{"formula": "VClBr3", "sg": "Pmn2_1, no. 31", "xc": "r2SCAN+D3(BJ)", "volume [Å3/atom]": 32.6}
{"formula": "Ba2Ag2AsP", "sg": "P-6m2", "xc": "DFT-PBEsol", "remark": "doubtful: it relaxed to a cell whose proportions differ from the given one's by over 8%", "volume [Å3/atom]": 25.9}
{"formula": "Al3As2P", "sg": "Imm2, no. 44", "xc": "DFT-PBEsol", "remark": "doubtful", "electron band mass [m_0]": 0.31}
{"formula": "Fr2Tl2I3Br", "sg": "Pm, no. 6", "xc": "DFT-r2SCAN", "highest phonon frequency at q = 0 for the cell used in the calculation [1/cm]": 72.12, "alloy formation enthalpy from the R-3m parent compounds FrTlBr2 and FrTlI2 [meV/atom]": 4.991}
{"formula": "TiW intermetallic", "sg": "P2_1/m, no. 11", "xc": "DFT-PBEsol", "average DOS within approximately ±0.2 eV of the Fermi level [states/eV per atom]": 1.166, "average Fermi velocity [10⁵ m/s]": 3.282, "direction-averaged Drude plasma frequency [eV]": 5.421, "ρ_0λ averaged over transport directions [10⁻¹⁶ Ω m²]": 7.256}
{"formula": "YPd2In intermetallic", "sg": "Fm-3m, no. 225", "xc": "PET-OMAD-S (machine-learned potential)", "volume [Å3/atom]": 18.7}
{"formula": "LaFI2", "sg": "P63/mmc", "xc": "PET-MAD-S 1.6+D3(BJ) (machine-learned potential)", "remark": "without LO-TO splitting", "ω_max(Γ) [1/cm]": 260}
{"formula": "WMoRhAg", "sg": "Pmmm", "xc": "MACE-MPA-0 (machine-learned potential)", "G_H [GPa]": 62.40, "E_VRH [GPa]": 172.6, "isotropic Poisson ratio (VRH)": 0.383, "polycrystalline longitudinal sound velocity [km s⁻¹]": 5.013, "isotropic aggregate V_S [km s⁻¹]": 2.183, "Debye temperature from elastic constants [K]": 294.1}
{"formula": "lithium silver gold telluride Li4AgAu3Te4", "sg": "C2/m, no. 12", "xc": "RS-DDH", "theoretical minimum direct band gap [eV]": 2.359}
{"formula": "Al4NAs2P", "sg": "I-4, no. 82", "xc": "vdW-DF3-opt2", "electron band mass [m_0]": 0.20}
{"formula": "HfPt2Ag intermetallic", "sg": "P4/mmm, no. 123", "xc": "PET-OMat-S (machine-learned potential)", "remark": "without LO-TO splitting", "ω_max(Γ) [1/cm]": 174}
{"formula": "BaCdGa", "sg": "P63/mmc", "xc": "PBEsol+SOC", "average DOS within approximately ±0.2 eV of the Fermi level [states/eV per atom]": 0.994}
{"formula": "Ge4S6SeTe", "sg": "R3m", "xc": "DFT-PBEsol", "lowest Γ-point phonon frequency excluding acoustic modes (imaginary reported as negative) [1/cm]": 54.86}
{"formula": "Zn2GeSiAs4", "sg": "I-4", "xc": "DFT-PBEsol", "remark": "doubtful", "static dielectric constant": 16.3}
{"formula": "CoAlRuCu intermetallic", "sg": "I4/mmm, no. 139", "xc": "DFT-r2SCAN", "ρ [g cm⁻³]": 8.309, "average nearest-neighbor distance [Å]": 2.558, "lattice constant a [Å]": 3.618, "lattice constant c [Å]": 15.30, "mean Ru–neighbor distance (12 nearest neighbors) [Å]": 2.608, "mean Al–neighbor distance (12 nearest neighbors) [Å]": 2.608}
{"formula": "niobium mononitride", "sg": "Pm-3m, no. 221", "case": "at the lattice parameters of NbO", "xc": "SevenNet-0 (machine-learned potential)", "remark": "without LO-TO splitting", "ω_max(Γ) [1/cm]": 251}
{"formula": "magnesium lutetium oxide MgLu2O4", "sg": "Fd-3m, no. 227", "xc": "DFT-PBEsol", "elastic constant C44 [GPa]": 77.77, "isotropic Poisson ratio (VRH)": 0.279, "polycrystalline longitudinal sound velocity [km s⁻¹]": 5.392, "isotropic aggregate V_S [km s⁻¹]": 2.987, "Debye temperature from elastic constants [K]": 416.9}
{"formula": "Pt4Cu intermetallic", "sg": "I4/mmm, no. 139", "xc": "DFT-r2SCAN", "volume [Å3/atom]": 14.6}
{"formula": "WTi3N4", "sg": "Pmm2", "xc": "MACE-MPA-0 (machine-learned potential)", "remark": "without LO-TO splitting", "ω_max(Γ) [1/cm]": 532}
{"formula": "ordered Mg0.5Cd0.5O", "sg": "R3m, no. 160", "case": "at 2 gigapascals", "xc": "SOGGA", "remark": "without LO-TO splitting", "ω_max(Γ) [1/cm]": 574}
{"formula": "C54 TiSi2", "sg": "Fddd", "case": "+2.4% uniaxial strain along [100]", "xc": "MACE-MPA-0 (machine-learned potential)", "lowest Γ-point phonon frequency excluding acoustic modes (imaginary reported as negative) [1/cm]": 179.1}
{"formula": "MgTiNiCu", "sg": "F-43m", "xc": "DFT-PBEsol", "formation energy from the elements [eV/atom]": -0.17}
{"formula": "Mg2PbGeAs4", "sg": "I-4", "xc": "DFT-HSE06", "volume [Å3/atom]": 26.9}
{"formula": "CdSe", "sg": "R3m", "case": "-3% uniaxial strain along [1-100], other dimensions held", "xc": "PET-MAD-S 1.6 (machine-learned potential)", "lowest Γ-point phonon frequency excluding acoustic modes (imaginary reported as negative) [1/cm]": 21.99}
{"formula": "periclase (magnesia)", "case": "+2.25% strain along the [111] axis, no transverse cell relaxation", "xc": "DFT-r2SCAN", "E_strain [meV/atom]": 5.184, "uniaxial stress (tension positive) [GPa]": 8.388}
{"formula": "ordered In0.8Ga0.2N", "sg": "Imm2, no. 44", "xc": "PET-OMAD-S+D3(BJ) (machine-learned potential)", "K_0 [GPa]": 145}
{"formula": "NbMo3S2Se6", "sg": "P3m1, no. 156", "xc": "rVV10", "volume [Å3/atom]": 21.0}
{"formula": "LuIn2Te2S2", "sg": "Cm, no. 8", "xc": "HISS", "average DOS within approximately ±0.2 eV of the Fermi level [states/eV per atom]": 0.250}
{"formula": "CaLaCoCu intermetallic", "sg": "C2, no. 5", "xc": "DFT-r2SCAN", "lattice constant a [Å]": 4.014, "length of lattice vector b [Å]": 11.44, "lattice constant c [Å]": 3.943, "ρ [g cm⁻³]": 5.528, "average nearest-neighbor distance [Å]": 2.696, "mean Ca–neighbor distance (7 nearest neighbors) [Å]": 3.062}
{"formula": "palladium copper antimonide PdCu4Sb", "sg": "F-43m, no. 216", "xc": "DFT-r2SCAN", "volume [Å3/atom]": 13.8}
{"formula": "CaC2N2Se2", "sg": "C2/c", "xc": "DFT-HSE06", "volume [Å3/atom]": 19.4}
{"formula": "potassium fluoroselenite", "sg": "P2_1/m, no. 11", "xc": "SevenNet-0 (machine-learned potential)", "formation energy from the elements [eV/atom]": -1.59}